Computed values

Hf2SSe3 [No. 156] / PET-OMat-S+D3(BJ) (machine-learned potential) / volume per atom 24 A^3/atom
HfZr2GeO8 [No. 115] / DFT-PBE / volume per atom 11 A^3/atom
In4BP5 [No. 8] / GFN1-xTB (tight binding) / volume per atom 23 A^3/atom
Cu4Zn4AsP3 [No. 215], (001)-plane biaxial strain: -3% / r2SCAN+rVV10 / volume per atom 15 A^3/atom